Calculated properties

## interstitially incorporated Ti in amorphous AlN, charge state +2, EF at midgap, averaged over the lowest-energy site of each cell
PBEsol on r2SCAN geometries results
remark: not checked against measurements; a learned potential made the glass
solution energy referenced to bulk Ti: 0.06 eV
solution energy referenced to the isolated Ti atom: -5.77 eV